Calculated properties

1. orthorhombic Ca2Ni(0 0 1) slab in Cmcm, 6.0 Å thin film: DFT-PBEsol surface energy 0.65 J/m²
2. orthorhombic TiV5W6(0 0 1) slab in Immm, 19.5 Å thin film: hybrid DFT (HSE06) (remark: doubtful: it includes the strain energy of another functional's geometry) surface energy 3.25 J/m²
3. triclinic Sn2HgBi2(1 0 0) slab in P-1, 13.2 Å thin film: DFT (LDA) surface energy 0.67 J/m²
4. GaNbO4 in Pnc2, (010) surface, 9.3 Å film: hybrid DFT (HSE06) surface energy 1.32 J/m²
5. Hf4GaGeC2 in P-6m2, (11-20) surface, 8.2 Å film: HISS (remark: doubtful: it includes the strain energy of another functional's geometry) surface energy 2.49 J/m²
6. cubic LiScPdSn(1 1 0) slab in F-43m, 4.6 Å thin film: HISS+SOC (remark: doubtful: it includes the strain energy of another functional's geometry) surface energy 1.14 J/m²
7. tetragonal AuAg2S2(1 0 1) slab in I4/mmm, 10.8 Å thin film: SCAN+rVV10 (remark: doubtful: it includes the strain energy of another functional's geometry) surface energy 0.51 J/m²
8. orthorhombic CaNbO3(0 0 1) slab, 8.2 Å thin film: MACE-MPA-0 (machine-learned potential) surface energy 1.02 J/m²